First-principles data

DFT-r2SCAN run on Hf5 N6 Zr1 in C2/m, No. 12, Ir as a dilute alloying solute finished: heat of solution of iridium on the zirconium sublattice = 2.48 eV, ΔH_sol(Ir on Zr site) at saturation = 2.92 eV, misfit volume of substitutional iridium on the zirconium sublattice = 5.3 Å³